Simulation summary

- Sn4TeS3 (Pm): r²SCAN+rVV10 ΔEf -0.43 eV/atom
- CdGaSbTe (R3m): r²SCAN+rVV10 ΔEf -0.32 eV/atom
- Fe2SmH6 (R3m), ISPIN = 1: r2SCAN ΔEf -0.11 eV/atom
- Zr2YN (Cmmm): r2SCAN ΔEf -0.95 eV/atom
- SnAlO3 (P-31m): r2SCAN ΔEf -2.37 eV/atom
- AuLiS (Fddd): r2SCAN ΔEf -0.83 eV/atom
- PaMn3O6 (P1): r2SCAN ΔEf -2.58 eV/atom
- In4CdSb4Se (R3m): r²SCAN+rVV10 ΔEf -0.29 eV/atom
- spinel ZnFe2O4 (Fd-3m): r2SCAN ΔEf -1.64 eV/atom [measured: formation enthalpy = -279.8 kcal/mol, or -1.733 eV/atom (298 K)]
- AlZnAsS (R3m): HSEsol ΔEf -0.79 eV/atom
- Mg2CdTe3 (Cc): r2SCAN ΔEf -0.90 eV/atom
- CoPrSi (P4/nmm): r2SCAN ΔEf -0.63 eV/atom
- In2Co21B6 (Fm-3m): r2SCAN ΔEf -0.06 eV/atom
- HfNb2C2 (C2/c): r2SCAN ΔEf -0.70 eV/atom
- Y2Ir2Si (C2/c): r2SCAN ΔEf -1.04 eV/atom
- In7Te (Fm-3m): vdW-DF-cx ΔEf -0.03 eV/atom